[PBE0-D3(BJ)//ωB97X-D3(BJ)] the gas-phase dissociative electron attachment e⁻ + PF2Br → PFBr⁻ + F (remark: not checked against measurements): thermochemical threshold at 0 K = 3.85 eV
[PBE0-D3(BJ)//ωB97X-D3(BJ)] the gas-phase ion-pair formation e⁻ + Rh(CO)4 → Rh(CO)3⁻ + CO⁺ + e⁻ (remark: not checked against measurements): thermochemical threshold at 0 K = 12.71 eV